Calculated properties

compound & system & theory & mean length of the stretching bonds [Å] & Cartesian force constant between the bond's two atoms (along the bond) [eV/Å²] & hydrogen-bond length from H to O [Å] \\
\hline
α-cristobalite SiO2(101) with 4.9 single silanols per nm² & band of the O-H stretch of weakly hydrogen-bonded OH bonded to Si (the higher in wavenumber of 2 such; 2 modes per cell) at the reacting site before the step O-SiMe3* + BCl3 → O-BCl2* + SiMe3Cl (earlier: SiMe3(NMe2) binds at O-H and loses NMe2 as HNMe2), 1.6 nm² cell & r2SCAN+rVV10 & 0.965 & 48.6 & 2.42 \\